Computed values

amorphous Al2O3 with 7.2 OH per nm², carrying the product of MoCl5 → MoCl4* + Cl* (with one of the surface's O pulled off it and onto the Mo in the product's settled form, so that the unit has no bond to the surface), reaction MoOCl4* + H2 → MoHOCl3* + HCl, 10 Pa gas pressure, 1.11 nm² cell; transition-state theory on optB88-vdW//r2SCAN+rVV10 (remark: not checked against measurements; one patch of a glass that a learned potential made; the precursor's own reaction is doubtful; the slab has a lower form); log10 of the net rate per site in s⁻¹ at 150 °C, ignoring competing reactions -10.8; log10 of the net rate per site in s⁻¹ at 250 °C, ignoring competing reactions -7.7; log10 of the net rate per site in s⁻¹ at 350 °C, ignoring competing reactions -5.8; log10 of the net rate per site in s⁻¹ at 450 °C, ignoring competing reactions -4.5
bare tungsten(110), reaction HfCp2Me2 → Hf(C5H5)2Me* + Me* (HfCp2Me2 = bis(cyclopentadienyl)dimethylhafnium) at a full inhibitor layer of aniline (bound by aniline → C6H6N* + ½ H2; 2.0 per nm²), 10 Pa gas pressure, 1.48 nm² cell; transition-state theory on r2SCAN+rVV10 (remark: not checked against measurements; from a constrained structure, not a true saddle; the product can fall back, so it assumes a further step that takes 1 s; with estimated vibrations); log10 of the net rate per site in s⁻¹ at 150 °C, ignoring competing reactions -14.2; log10 of the net rate per site in s⁻¹ at 250 °C, ignoring competing reactions -14.6; log10 of the net rate per site in s⁻¹ at 350 °C, ignoring competing reactions -14.9